Simulation summary

formula & space group & case & method & remark & result \\
\hline
YNi$_4$ZnSn$_2$ & No. 166 & (11$\bar{2}$0) facet, 8.4 Å film & DFT (r2SCAN) & - & average distance from each atom to its closest neighbor 2.498 Å; slab thickness d between the centres of the outermost atoms 6.763 Å; separation of the closest pair of atoms 2.363 Å \\
Ni$_4$PdAl$_3$ & No. 123 & - & DFT (r2SCAN) & - & cell parameter a 3.844 Å; c-axis lattice parameter 6.473 Å; mass density 7.330 g/cm3; average distance from each atom to its closest neighbor 2.474 Å; average distance between Al and its 12 nearest neighbours 2.564 Å \\
Zr$_3$Zn$_2$O & No. 213 & (001) facet, 5.4 Å film & hybrid DFT (HSE06) & doubtful: it includes the strain energy of another functional's geometry & surface energy 1.78 J m⁻² \\
Ta2Mo13 & P-1 & neutral Ta-on-Mo antisite (site 1 of 7), 30-atom cell & GAM & - & average DOS within approximately ±0.4 eV of the Fermi level 0.506 states/eV per atom \\
Hf$_2$Ta$_3$ & No. 12 & (001) facet, 8.7 Å film & hybrid DFT (HSE06) & - & E$_{vac}$ − E$_F$ 3.37 eV \\
Hf$_2$ZrSnS$_8$ & No. 6 & - & TM & doubtful: it includes the strain energy of another functional's geometry & ΔH$_f$ -1.37 eV atom⁻¹ \\
CsTlTe & No. 156 & (11$\bar{2}$0) facet, 9.9 Å film & DFT-PBEsol & - & surface energy 0.17 J m⁻² \\
full-Heusler Co$_2$FeAl & - & Ru$_{\mathrm{Co}}$ center, 6.25% Ru & DFT (r2SCAN) & - & cell parameter a 5.680 Å; average nearest-neighbor distance at the 8-coordinate dopant site 2.501 Å; change in average atomic volume 1.137 % \\
YHOSe & No. 11 & (010) facet, 13.8 Å film & hybrid DFT (HSE06) & - & slab thickness d between the centres of the outermost atoms 13.47 Å; separation of the closest pair of atoms 0.960 Å \\
Ru$_2$BiO$_6$ & No. 162 & - & MACE-MPA-0 (machine-learned potential) & - & mean atomic volume 13.2 Å^3/atom \\
K$_2$NaAlP$_2$ & No. 72 & - & RS-DDH & - & computed largest eigenvalue gap in the neighborhood of the Fermi level 2.690 eV; computed energy gap between occupied and unoccupied states 2.690 eV \\
Ti$_2$Ir$_3$Pt$_3$ & No. 47 & neutral v$_{\mathrm{Ti}}$ center, 32-atom cell & HSE12 & - & average DOS within approximately ±0.4 eV of the Fermi level 0.318 states/eV per atom \\